First-principles data

| Crystal | Symmetry | Method | Result |
|---|---|---|---|
| NaCa3Sb2H | Immm | r2SCAN+rVV10 | hole effective mass along the a axis 0.18 m_0; m*h,b 2.4 m_0; c-axis hole effective mass 3.2 m_0 |
| C6H18Cl4P2Re | P21/c | r2SCAN+rVV10 | effective hole mass along a direction 5° from the a axis 9.9 m_0 |
| AgCdInF6 | P42nm | r2SCAN | hole effective mass in the ab plane 3.3 m_0 |
| BaFePoO6 | C2 | r2SCAN+U | effective mass of holes at an angle of 10° to [10−1] 3.3 m_0; effective mass of holes at an angle of 7° to [101] 6.3 m_0; m*h,b 8.4 m_0 |
| TlC3H2Se | P-1 | r2SCAN | effective hole mass along a direction 5° from the a axis 0.39 m_0; mh* (6° from b*) 2.5 m_0; effective mass of holes at 4° to the c-axis 3.6 m_0 |
| La2GaN3 | C2/c | r2SCAN | hole effective mass at 31° from the normal to the ab plane 0.58 m_0; m*h,b 1.9 m_0; effective hole mass along a direction 31° from the a axis 3.1 m_0 |
| AgVF5 | C2/c | r2SCAN+U | effective mass of holes at an angle of 3° to [101] 2.0 m_0; effective mass of holes at an angle of 2° to [10−1] 2.4 m_0 |
| C17H15BrOS | P21 | r2SCAN+rVV10 | effective hole mass along a direction 16° from the a axis 5.5 m_0; hole effective mass at 16° from the normal to the ab plane 9.7 m_0; m*h,b 16 m_0 |
| KNaLiBr3 | P21/m | r2SCAN+rVV10 | effective mass of holes at an angle of 4° to [101] 2.0 m_0; m*h,b 3.4 m_0; effective mass of holes at an angle of 2° to [10−1] 27 m_0 |
| layered perovskite Li2SrTa2O7 | Cmcm | r2SCAN | c-axis hole effective mass 2.6 m_0; hole effective mass along the a axis 3.9 m_0; m*h,b 4.6 m_0 |
| Cs2LaAcO4 | P2/m | r2SCAN | m*h,b 1.1 m_0; hole mass 12° off the bc-plane normal 1.1 m_0; effective mass of holes at 12° to the c-axis 2.3 m_0 |
| C5H4O2S3 | P21/c | r2SCAN+rVV10 | m*h,b 4.1 m_0; effective mass of holes at 12° to the c-axis 9.9 m_0; hole mass 12° off the bc-plane normal 22 m_0 |
| Cu3NbTe2S2 | Cmm2 | r2SCAN | hole effective mass along the a axis 0.38 m_0; c-axis hole effective mass 0.71 m_0; m*h,b 0.79 m_0 |
| MnSbSe2I | C2/m | r2SCAN+rVV10 | m*h,b 0.59 m_0; hole effective mass perpendicular to the bc plane 0.74 m_0; c-axis hole effective mass 9.0 m_0 |
| Ag2SnGeBr6 | R3 | r2SCAN+rVV10 | hole effective mass in the ab plane 0.99 m_0; c-axis hole effective mass 0.73 m_0 |
| CrBr2 | C2/m | r2SCAN+U+rVV10 | effective hole mass along a direction 36° from the a axis 1.4 m_0; hole effective mass at 36° from the normal to the ab plane 24 m_0; m*h,b 32 m_0 |